DFT-PBEsol run on RbBiTe2 (R-3m) finished: wavenumber of the lowest-lying optical phonon at the Brillouin zone centre (negative if imaginary) = 55.47 cm⁻¹
vdW-DF3-opt2 run on Cs2PtCl2Br2 (Pmm2), -2% biaxial strain in the (001) plane finished: volume = 36.6 A^3/atom
HSE06+BSE run on r-BN (#160), P = 4.5 GPa finished: binding energy E_bind of the lowest momentum-direct exciton = 0.726 eV, optical gap (lowest bright exciton) = 5.337 eV, 589 nm refractive index with excitonic contributions included = 2.249; vs experimental value: BN (cubic (zincblende), F-43m) at ambient pressure: refractive index 2.117 (at 589 nm, 300 K); BN (hBN, P63/mmc) at ambient pressure: exciton binding energy 149 meV (single crystal, optical absorption and cathodoluminescence)
r2SCAN+rVV10 run on PbTa2O6 (#12) (remark: doubtful) finished: hole eff. mass (directional harmonic avg.) = 0.716 m_e